{"compound": "CoSn2O6", "space_group": "P21", "method": "r2SCAN+U+rVV10", "enthalpy of formation [eV per atom]": -1.55}
{"compound": "NdFeTe₃", "space_group": "P1̄, No. 2", "method": "r2SCAN+rVV10", "remark": "4f moments left out", "site magnetic moment (max.) [μ_B]": 3.20, "spontaneous magnetization [T]": 0.00, "magnitude of the spin polarization at the Fermi level [%]": 0.00, "energy change from FM to the most stable non-FM ordering [meV per magnetic atom]": -18}